compound & system & functional & remark & 0 K bond dissociation energy [eV] \\
\hline
the gas-phase dissociation Ru(EtCp)(dmpd) → Ru(dmpd) + EtCp & dmpd: 2,4-dimethylpentadienyl & ωB97M-V//ωB97X-D3(BJ) & not checked against measurements & 5.39 \\
the gas-phase dissociation CHClI2 → CHClI + I & - & CCSD(T)//ωB97X-D3(BJ) & not checked against measurements & 1.86 \\